Calculated properties

crystal  space group  case  functional  remark  result
Ga2PAs  Pm  Sn substituting for P (site 1 of 4), 1 in 8  r2SCANh  doubtful  net magnetic moment of the simulation cell (spin only) 0.000 μB; maximum atom-resolved spin moment 0.000 μB
NiAs-type MgTe  P6₃/mmc  substitutional Cr on the Mg site (CrMg), 1 of 24 replaced  BLYP  -  net magnetic moment of the simulation cell (spin only) 4 μB; maximum atom-resolved spin moment 3.937 μB
Mn₂Al₅  R-3m  substitutional vanadium on the Mn site, 1 of 8 replaced  BLYP  doubtful  net magnetic moment of the simulation cell (spin only) 1.056 μB
AgFeF₄  Cmcm  substitutional Sn on the Fe site (SnFe), 1 of 6 replaced  DFT (PBEsol)  not the ground state  net magnetic moment of the simulation cell (spin only) 24 μB; maximum atom-resolved spin moment 3.923 μB
Fe₇Co  Pmmm  neutral Fe-site vacancy (VFe) (site 1 of 5), 32-atom host supercell  DFT (r2SCAN)  doubtful  net magnetic moment of the simulation cell (spin only) 79.88 μB
CsF₂  I4/mmm  neutral F-site vacancy (VF) (5-fold site), 30-atom host supercell  r2SCAN+D4  -  net magnetic moment of the simulation cell (spin only) 1 μB; maximum atom-resolved spin moment 0.529 μB
tetragonal rutile SnO₂  -  substitutional Be on the Sn site (BeSn), 1 of 16 replaced  DFT (r2SCAN)  doubtful: two programs disagree under PBEsol  net magnetic moment of the simulation cell (spin only) 2 μB; maximum atom-resolved spin moment 0.720 μB
B3 BeSe  -  substitutional Ge on the Se site (GeSe), 1 of 27 replaced  mBJ  -  net magnetic moment of the simulation cell (spin only) 2 μB; maximum atom-resolved spin moment 0.637 μB
PbRu₂O₆  P-31m  neutral Pb-on-Ru antisite defect (PbRu), 27-atom host supercell  r2SCAN+rVV10  doubtful: the moment doesn't fit the electron count, so bands are partly filled on this k-mesh  net magnetic moment of the simulation cell (spin only) 2.148 μB; maximum atom-resolved spin moment 1.442 μB
PdSe₆Cl₂  P2₁/c  substitutional Sb on the Se site (SbSe) (site 1 of 3), 1 of 24 replaced  r2SCAN+rVV10  -  net magnetic moment of the simulation cell (spin only) 1 μB; maximum atom-resolved spin moment 0.345 μB
AlB₂N₃  Pm  neutral B-site vacancy (VB) (site 1 of 4), 48-atom host supercell  r2SCAN+D4  -  net magnetic moment of the simulation cell (spin only) 3 μB; maximum atom-resolved spin moment 0.560 μB
Mn₂FeGe₃  Cmmm  neutral Ge-site vacancy (VGe) (site 1 of 2), 36-atom host supercell  DFT-LDA  doubtful  net magnetic moment of the simulation cell (spin only) 36.69 μB
K2NiF4-type Ca₂SiO₄  -  substitutional Ru on the Si site (RuSi), 1 of 5 replaced  DFT (r2SCAN)  -  net magnetic moment of the simulation cell (spin only) 2 μB
trigonal GeSb₄Te₇  -  substitutional Mn on the Ge site (MnGe), 1 of 4 replaced  Hartree-Fock  -  net magnetic moment of the simulation cell (spin only) 5 μB; maximum atom-resolved spin moment 4.729 μB
ilmenite-type CuVO₃  R-3  substitutional Sb on the Cu site (Sb_Cu), 1 of 8 replaced  RS-DDH  -  net magnetic moment of the simulation cell (spin only) 2 μB; maximum atom-resolved spin moment 1.049 μB
Ba2UZnO6  Fm-3m  neutral U-on-Ba antisite, 40-atom cell  PBEsol+SOC  doubtful: the moment doesn't fit the electron count, so bands are partly filled on this k-mesh  net magnetic moment of the simulation cell (spin only) 3.058 μB; maximum atom-resolved spin moment 1.157 μB; largest magnitude of the atomic orbital moment μ_L 1.525 μB
high-pressure clinoenstatite (MgSiO3)  C2/c  C substituting for O (4-fold site), 8.33% C  AM05  -  net magnetic moment of the simulation cell (spin only) 2 μB; maximum atom-resolved spin moment 0.784 μB
CdCoC₂O₆  R-3  substitutional Cl on the O site (ClO), 1 of 24 replaced  DFT (PBEsol)  -  net magnetic moment of the simulation cell (spin only) 11 μB; maximum atom-resolved spin moment 2.492 μB
2H-SiC  P6₃mc  substitutional Au on the Si site (AuSi), dopant: Au, 6.25%  DFT (PBEsol)  doubtful: the moment doesn't fit the electron count, so bands are partly filled on this k-mesh  net magnetic moment of the simulation cell (spin only) 2.695 μB; maximum atom-resolved spin moment 0.388 μB
Cs₂Al₂As₂O₉  P-1  substitutional Sn on the As site (SnAs), 1 of 8 replaced  DFT (r2SCAN)  -  net magnetic moment of the simulation cell (spin only) 1 μB; maximum atom-resolved spin moment 0.843 μB
C₆NH₆Br₃  P2₁/m  neutral H-site vacancy (VH) (site 3 of 5), 32-atom host supercell  rev-vdW-DF2  -  net magnetic moment of the simulation cell (spin only) 1 μB; maximum atom-resolved spin moment 0.457 μB
Ba2CoReO6  Fm-3m  Cd substituting for Co, 1 in 4  DFT (PBEsol)  not the ground state  net magnetic moment of the simulation cell (spin only) 7 μB; maximum atom-resolved spin moment 2.312 μB
LaNi₄Cu  P-6m2  substitutional Au on the Cu site (AuCu), 1 of 6 replaced  DFT (PBEsol)  doubtful: two programs disagree under PBEsol  net magnetic moment of the simulation cell (spin only) 3.646 μB
MgMnAu₁₄  P4/mmm  neutral Mg-on-Au antisite defect (MgAu) (site 3 of 5), 32-atom host supercell  hybrid DFT (HSE06)  -  net magnetic moment of the simulation cell (spin only) 9.389 μB; maximum atom-resolved spin moment 4.608 μB